Calculated properties

La₃Ba₂Se₆ (C2/m, monoclinic)
functional: r²SCAN+rVV10
electrons per atom (filled shells, Ba 5p): 6.0
band centre from the Fermi level (filled shells, Ba 5p): -14.48 eV
electrons per atom (filled shells, La 5d): 1.9
electrons per atom (filled shells, La 4f): 0.2
band centre from the Fermi level (filled shells, La 4f): -3.22 eV
electrons per atom (filled shells, Se 4p): 4.9

ordered Rb₀.₇₅Li₀.₂₅Pb (Cmcm, orthorhombic)
functional: r2SCAN meta-GGA
electrons per atom (filled shells, Rb 4p): 6.0
band centre from the valence band top (filled shells, Rb 4p): -12.90 eV
electrons per atom (filled shells, Pb 6s): 1.7
band centre from the valence band top (filled shells, Pb 6s): -8.07 eV
electrons per atom (filled shells, Pb 6p): 2.9
band centre from the valence band top (filled shells, Pb 6p): -1.54 eV

Pt₃Ni₂Ta₃ (Immm, orthorhombic)
functional: r2SCAN meta-GGA
electrons per atom (filled shells, Ta 5d): 4.0
band centre from the Fermi level (filled shells, Ta 5d): -2.94 eV
electrons per atom (filled shells, Ni 3d): 8.8
band centre from the Fermi level (filled shells, Ni 3d): -2.09 eV
electrons per atom (filled shells, Pt 5d): 8.8
band centre from the Fermi level (filled shells, Pt 5d): -4.29 eV

Co₃Fe (P4/mmm, tetragonal)
functional: r2SCAN meta-GGA
electrons per atom (filled shells, Fe 3d): 6.7
band centre from the Fermi level (filled shells, Fe 3d): -2.82 eV
electrons per atom (filled shells, Co 3d): 7.8
band centre from the Fermi level (filled shells, Co 3d): -2.86 eV

Zn₆RhLa₂ (P3̄m1, trigonal)
functional: r2SCAN meta-GGA
electrons per atom (filled shells, La 5d): 2.9
band centre from the Fermi level (filled shells, La 5d): -2.05 eV
electrons per atom (filled shells, La 4f): 0.2
band centre from the Fermi level (filled shells, La 4f): -1.44 eV
electrons per atom (filled shells, Rh 4d): 8.6
band centre from the Fermi level (filled shells, Rh 4d): -2.07 eV

Ni15InAl4 (P4/mmm)
functional: r2SCAN meta-GGA
electrons per atom (filled shells, Ni 3d): 8.9
band centre from the Fermi level (filled shells, Ni 3d): -2.00 eV
electrons per atom (filled shells, In 5s): 1.3
band centre from the Fermi level (filled shells, In 5s): -6.75 eV
electrons per atom (filled shells, In 5p): 2.4
band centre from the Fermi level (filled shells, In 5p): -4.17 eV

U₂AsN₂ (P3̄m1, trigonal)
functional: r2SCAN meta-GGA
electrons per atom (filled shells, U 6d): 2.0
band centre from the Fermi level (filled shells, U 6d): -3.91 eV
electrons per atom (filled shells, U 5f): 2.7
band centre from the Fermi level (filled shells, U 5f): -1.37 eV
electrons per atom (filled shells, As 4s): 1.4
band centre from the Fermi level (filled shells, As 4s): -10.38 eV

Ta₃UK₄O₁₂ (Im3̄m, cubic)
functional: r²SCAN+U
electrons per atom (filled shells, K 3p): 6.0
band centre from the valence band top (filled shells, K 3p): -12.25 eV
electrons per atom (filled shells, U 6d): 1.6
band centre from the valence band top (filled shells, U 6d): -4.21 eV
electrons per atom (filled shells, U 5f): 2.6
band centre from the valence band top (filled shells, U 5f): -1.76 eV

Sr2NiRh (R3m)
functional: r²SCAN+rVV10
electrons per atom (filled shells, Ni 3d): 8.9
band centre from the Fermi level (filled shells, Ni 3d): -1.50 eV
electrons per atom (filled shells, Rh 4d): 8.8
band centre from the Fermi level (filled shells, Rh 4d): -2.07 eV

Bi₂Ca₂O₇ (Imma, orthorhombic)
functional: r2SCAN meta-GGA
electrons per atom (filled shells, Bi 6s): 1.0
band centre from the valence band top (filled shells, Bi 6s): -8.54 eV
electrons per atom (filled shells, Bi 6p): 1.1
band centre from the valence band top (filled shells, Bi 6p): -3.75 eV
electrons per atom (filled shells, O 2p): 5.1
band centre from the valence band top (filled shells, O 2p): -1.72 eV

PtCo₂Te₆ (P3̄1m, trigonal)
functional: r²SCAN+rVV10
electrons per atom (filled shells, Te 5p): 4.1
band centre from the Fermi level (filled shells, Te 5p): -3.41 eV

Ga₂V₂Ti (P4/mbm, tetragonal)
functional: r2SCAN meta-GGA
electrons per atom (filled shells, Ti 3d): 2.8
band centre from the Fermi level (filled shells, Ti 3d): -1.28 eV
electrons per atom (filled shells, V 3d): 4.0
band centre from the Fermi level (filled shells, V 3d): -1.39 eV
electrons per atom (filled shells, Ga 4s): 1.1
band centre from the Fermi level (filled shells, Ga 4s): -6.97 eV

InO₂H (Pnnm, orthorhombic)
functional: r2SCAN meta-GGA
electrons per atom (filled shells, H 1s): 0.4
band centre from the valence band top (filled shells, H 1s): -5.35 eV

GaTl₂KF₆ (Fm3̄m, cubic)
functional: r2SCAN meta-GGA
electrons per atom (filled shells, K 3p): 6.0
band centre from the valence band top (filled shells, K 3p): -9.73 eV
electrons per atom (filled shells, Tl 6s): 1.9
band centre from the valence band top (filled shells, Tl 6s): -1.72 eV
electrons per atom (filled shells, Tl 6p): 0.4
band centre from the valence band top (filled shells, Tl 6p): -2.13 eV

SnPd₅Te (P4/mmm, tetragonal)
functional: r2SCAN meta-GGA
electrons per atom (filled shells, Pd 4d): 9.3
band centre from the Fermi level (filled shells, Pd 4d): -3.13 eV
electrons per atom (filled shells, Sn 5s): 1.4
band centre from the Fermi level (filled shells, Sn 5s): -8.28 eV
electrons per atom (filled shells, Sn 5p): 2.6
band centre from the Fermi level (filled shells, Sn 5p): -4.21 eV

nickeline (NiAs)
functional: r2SCAN meta-GGA
electrons per atom (filled shells, Ni 3d): 8.8
band centre from the Fermi level (filled shells, Ni 3d): -2.51 eV
electrons per atom (filled shells, As 4s): 1.7
band centre from the Fermi level (filled shells, As 4s): -11.77 eV
electrons per atom (filled shells, As 4p): 3.6
band centre from the Fermi level (filled shells, As 4p): -4.40 eV

Sr2Zn3Ga (Fmmm)
functional: r2SCAN meta-GGA
electrons per atom (filled shells, Zn 3d): 10
band centre from the Fermi level (filled shells, Zn 3d): -7.33 eV
electrons per atom (filled shells, Ga 4s): 1.7
band centre from the Fermi level (filled shells, Ga 4s): -5.95 eV
electrons per atom (filled shells, Ga 4p): 3.5
band centre from the Fermi level (filled shells, Ga 4p): -1.57 eV

Ga₃PtPdRhSc₃ (P6̄, hexagonal)
functional: r2SCAN meta-GGA
electrons per atom (filled shells, Sc 3d): 1.8
band centre from the Fermi level (filled shells, Sc 3d): -2.36 eV
electrons per atom (filled shells, Rh 4d): 8.4
band centre from the Fermi level (filled shells, Rh 4d): -2.67 eV
electrons per atom (filled shells, Pd 4d): 9.3
band centre from the Fermi level (filled shells, Pd 4d): -3.66 eV

TlNpGeSe3 (P21/m)
functional: r²SCAN+rVV10
electrons per atom (filled shells, Tl 6s): 1.9
band centre from the valence band top (filled shells, Tl 6s): -5.60 eV
electrons per atom (filled shells, Tl 6p): 0.9
electrons per atom (filled shells, Np 6d): 2.0
electrons per atom (filled shells, Np 5f): 4.2
band centre from the valence band top (filled shells, Np 5f): -0.74 eV

In₂RhBa (Cmcm, orthorhombic)
functional: r2SCAN meta-GGA
electrons per atom (filled shells, Ba 5p): 5.9
band centre from the Fermi level (filled shells, Ba 5p): -13.67 eV
electrons per atom (filled shells, Rh 4d): 8.6
band centre from the Fermi level (filled shells, Rh 4d): -1.91 eV
electrons per atom (filled shells, In 5s): 1.3
band centre from the Fermi level (filled shells, In 5s): -5.59 eV

CuP₂ (Pna2₁, orthorhombic)
functional: r2SCAN meta-GGA
electrons per atom (filled shells, Cu 3d): 9.6
band centre from the Fermi level (filled shells, Cu 3d): -3.32 eV
electrons per atom (filled shells, P 3p): 3.6
band centre from the Fermi level (filled shells, P 3p): -4.20 eV

Fe₂F₅·2H₂O (C2/c, monoclinic)
functional: r²SCAN+U
electrons per atom (filled shells, F 2p): 5.7
band centre from the valence band top (filled shells, F 2p): -5.30 eV

Ti6Fe5Ir (Immm)
functional: r2SCAN meta-GGA
electrons per atom (filled shells, Ti 3d): 2.9
band centre from the Fermi level (filled shells, Ti 3d): -2.22 eV
electrons per atom (filled shells, Fe 3d): 6.9
band centre from the Fermi level (filled shells, Fe 3d): -1.88 eV
electrons per atom (filled shells, Ir 5d): 8.0
band centre from the Fermi level (filled shells, Ir 5d): -3.84 eV

Pt₂Fe (C2/m, monoclinic)
functional: r2SCAN meta-GGA
electrons per atom (filled shells, Fe 3d): 6.5
band centre from the Fermi level (filled shells, Fe 3d): -3.55 eV
electrons per atom (filled shells, Pt 5d): 9.0
band centre from the Fermi level (filled shells, Pt 5d): -3.55 eV

Cu₂C₃N₃H₅I₂ (P1̄, triclinic)
functional: r²SCAN+rVV10
electrons per atom (filled shells, Cu 3d): 9.8
band centre from the valence band top (filled shells, Cu 3d): -1.44 eV
electrons per atom (filled shells, C 2p): 2.8
band centre from the valence band top (filled shells, C 2p): -6.90 eV
electrons per atom (filled shells, N 2p): 2.7
band centre from the valence band top (filled shells, N 2p): -6.28 eV

AlPtNiSc (F4̄3m, cubic)
functional: r2SCAN meta-GGA
electrons per atom (filled shells, Al 3p): 2.5
band centre from the Fermi level (filled shells, Al 3p): -3.60 eV

Cd(H₂PO₄)₂·2H₂O (P2₁/c, monoclinic)
functional: r²SCAN+rVV10
electrons per atom (filled shells, O 2p): 5.0
band centre from the valence band top (filled shells, O 2p): -3.09 eV

delta-YH₂ (Fm3̄m, cubic)
functional: r2SCAN meta-GGA
electrons per atom (filled shells, Y 4d): 2.1
band centre from the Fermi level (filled shells, Y 4d): -3.11 eV
electrons per atom (filled shells, H 1s): 1.2
band centre from the Fermi level (filled shells, H 1s): -5.06 eV

La₄SBr₅ (C2/m, monoclinic)
functional: r²SCAN+rVV10
electrons per atom (filled shells, Br 4p): 5.3
band centre from the Fermi level (filled shells, Br 4p): -5.46 eV

Cr₂CeKO₈ (P3̄m1, trigonal)
functional: r²SCAN+U
electrons per atom (filled shells, Cr 3d): 3.9
band centre from the valence band top (filled shells, Cr 3d): -6.16 eV
electrons per atom (filled shells, O 2p): 4.7
band centre from the valence band top (filled shells, O 2p): -4.56 eV

RhNi₃La₂P₄ (P4̄m2, tetragonal)
functional: r2SCAN meta-GGA
electrons per atom (filled shells, La 5d): 2.4
electrons per atom (filled shells, La 4f): 0.2
band centre from the Fermi level (filled shells, La 4f): -2.33 eV
electrons per atom (filled shells, Ni 3d): 8.8
band centre from the Fermi level (filled shells, Ni 3d): -2.62 eV
electrons per atom (filled shells, Rh 4d): 8.3

Al₄AgPt₃Ca₂ (P4̄m2, tetragonal)
functional: r2SCAN meta-GGA
electrons per atom (filled shells, Pt 5d): 9.2
band centre from the Fermi level (filled shells, Pt 5d): -3.85 eV
electrons per atom (filled shells, Ag 4d): 9.8
band centre from the Fermi level (filled shells, Ag 4d): -5.92 eV
electrons per atom (filled shells, Al 3p): 2.4
band centre from the Fermi level (filled shells, Al 3p): -3.33 eV